Calculated properties

crystal	case	theory	remark	result
p(2×1)-O/Mo(110) (0.5 ML, threefold hollow)	C atom (bonded to 2 O and C) of intact adsorbed acetic acid, adsorbed at an areal density of 0.89/nm²	RPBE ΔSCF on r2SCAN+rVV10 geometries	not checked against measurements	chemical shift of the carbon 1s binding energy relative to C with 2 O and one C as neighbours in AcOH vapour after adding the work function of the surface without adsorbate -2.64 eV
hydroxyl-covered (0001) face of alpha-Al2O3 bearing 15.3 bridged OH groups per square nanometre	C atom (bonded to 3 H and C; one of 8 alike) of intact adsorbed Hf(OiPr)4, adsorbed at an areal density of 0.73/nm²	r2SCAN ΔSCF on r2SCAN+rVV10 geometries	not checked against measurements	core-level C 1s binding-energy shift (relative to C bonded to 3 H and C in gaseous Hf(OiPr)4) -0.84 eV; initial-state part of the C 1s shift (relative to C bonded to 3 H and C in gaseous Hf(OiPr)4) -0.02 eV; final-state (screening) part of the C 1s shift (relative to C bonded to 3 H and C in gaseous Hf(OiPr)4) -0.82 eV
bare CoSi2(111), ending in a Si-Co-Si trilayer	C atom (bonded to 3 H and N; one of 4 alike) of intact adsorbed SiH2(NMe2)2, coverage 0.91 per nm²	PBEsol ΔSCF on r2SCAN+rVV10 geometries	not checked against measurements; partly dissociated, with a bond stretched by over 18%	core-level C 1s binding-energy shift (relative to C bonded to 3 H and N in gaseous SiH2(NMe2)2, after adding the adsorbate-free surface's work function) -0.77 eV
bare amorphous InGaZnO4	C atom (bonded to 2 H and 2 C) of intact adsorbed (3-dimethylaminopropyl)dimethylindium, coverage 0.86 per nm²	PBEsol ΔSCF on r2SCAN+rVV10 geometries	not checked against measurements; one small patch, and a learned potential made the glass; partly dissociated, with a bond stretched by over 18%; at best metastable, as a reacted form is lower	core-level C 1s binding-energy shift (relative to C bonded to 2 H and 2 C in gaseous InMe2(dmp)) 0.36 eV